Calculated properties

[r²SCAN] Y3Ir2 in R-3c: unscreened free-carrier plasma energy ħω_p = 2.91 eV, lowest plasmon energy = 12.59 eV, solar-weighted absorptance of an optically thick sample = 49 %, T_vis of a 10 nm film = 28 %, hyperbolic bandwidth = 0.00 eV, mean ε2 over 800–2500 nm (interband only, no Drude term) = 27
[r²SCAN] Sr2ZnGa3Ge4 in P-4m2: unscreened free-carrier plasma energy ħω_p = 5.59 eV, lowest bare plasma energy over all polarisations = 1.18 eV, lowest plasmon energy = 13.55 eV, solar-weighted absorptance of an optically thick sample = 39 %, T_vis of a 10 nm film = 19 %, hyperbolic bandwidth = 0.43 eV